Computed values

Calculations on FeCo3Ga4 (P4/mmm, No. 123) with r2SCAN+rVV10 (remark: doubtful) yield a ΔEf of -0.16 eV per atom. With GW (G0W0@r2SCAN), we obtain for a Mg atom occupying an As lattice site in AsOF (P21/c, No. 14) (1 in 8) a theoretical gap between the highest occupied and lowest unoccupied levels of 3.227 eV. With DFT (r2SCAN), we obtain for a neutral Y-on-Pt antisite (5-fold site) in Y2Pt3CuGe4 (P-4m2, No. 115) (30-atom cell) an avg. 1NN radial relaxation around the defect (+ outward, − inward) of 0.246 angstrom and a maximum displacement of a host atom from its unrelaxed position of 0.796 angstrom. Calculations on TaPt8 (I4/mmm, No. 139) with BEEF-vdW yield a density of states within about 0.2 eV of the Fermi energy of 0.875 states/eV per atom. Calculations on a neutral Sr vacancy defect (site 3 of 3) in Sr5Bi3O (Fmmm, No. 69) (36-atom cell) with HISS yield a density of states within about 0.4 eV of the Fermi energy of 0.173 states/eV per atom. With SG4, we obtain for a neutral Au vacancy defect in V2NiAu (P4/mmm, No. 123) (32-atom cell) a density of states within about 0.4 eV of the Fermi energy of 1.100 states/eV per atom. Calculations on La2CoNiO5 (P-1) with HISS yield a theoretical E_gap of 3.29 eV. With DFT (PBEsol), we obtain for a S atom occupying a Se lattice site (site 2 of 2) in NaCrSe2 (R3m, No. 160) (1 in 14) a ΔE_sub of -0.31 eV.